Calculated properties

crystal	symmetry	system	functional	remark	result
bare W(110)	-	reaction [C5H7O2]* + MoF6 → F* + [C5H7O2]MoF5* at a full inhibitor layer of acetylacetone (enol) (bound by Hacac → C5H7O2* + ½ H2; 2.7 per nm²), 1.48 nm² cell	r2SCAN+rVV10	not checked against measurements	reaction energy before product desorption, relative to the separated reactants -0.66 eV
Ga1 In1 O4 Zn1	R3m, no. 160	Cd replacing Ga	HSE06	-	Cd–O nearest-neighbour bond length for charge 0 2.08 Å; distance of the Cd atom from the lattice site, charge 0 0.01 Å; Cd–O nearest-neighbour bond length for charge -1 2.14 Å; distance of the Cd atom from the lattice site, charge -1 0.05 Å
the gas-phase reaction Zn(NMe2)2 + NH3 → Zn(NH2)(NMe2) + HNMe2	-	-	ωB97M(2)//PBE0-D3(BJ)	not checked against measurements	reaction enthalpy change, ΔH_rxn (298 K) -6.0 kJ mol⁻¹
low quartz (SiO₂)	-	P replacing Si paired with an O vacancy defect, charge +1, atom: O with 1 P at 1.56 Å and 1 Si at 1.69 Å, 1.6 Å from the defect	HSE06 ΔSCF on r2SCAN geometries	such values missed their lab check	O 1s core-level shift (CLS) referenced to the ideal bulk crystal 1.99 eV
gaseous GaCl2(dmp)	-	name: dichloro(3-dimethylaminopropyl)gallium	ωB97M-V//ωB97X-D3(BJ)	-	C(2p) character of the hole left by vertical ionisation 47 %; Cl(3p) character of the hole left by vertical ionisation 28 %; N(2p) character of the hole left by vertical ionisation 8 %; H(1s) character of the hole left by vertical ionisation 7 %; RMS radius of the orbital vacated by vertical ionization 2.2 Å
HCOO adsorbed on Ru(0001) precovered with 1.9 (EtCp) per nm²	-	1.59 nm² cell	rev-vdW-DF2	this method missed its lab check on clean surfaces	energy of formation from H₂O(g), CH₄(g) and H₂(g) 0.51 eV
pseudomorphic Rh on bare ZrN(100)	-	-	GGA-PBEsol	the same calculation in r2SCAN+rVV10 missed its lab check on wetting	energy change per atom on transferring metal from its unstrained bulk to monolayer 1 (negative when it wets) 1.00 eV; ΔEf (ML 2) per atom vs. unstrained bulk metal 0.55 eV; ΔEf (ML 3) per atom vs. unstrained bulk metal -0.33 eV; surface energy change Δγ at 1 ML, with the film metal referenced to its bulk 1.54 J m-2; first-layer binding energy per atom with respect to isolated gas-phase atoms (positive if bound) 5.67 eV
bare rutile TiO2(110)	-	ordered monolayer of the phosphonic acid C12H27O3P (R-PO(OH)2 → RPO3H* + H*, R = dodecyl, H* on a surface anion), 2.61 molecules per nm², 1 per cell	optB88-vdW on rev-vdW-DF2 geometries	not checked against measurements; sensitive to the slab's thickness	average reaction energy per adsorbate (uncoated surface and gas as reference, negative = favourable) -4.03 eV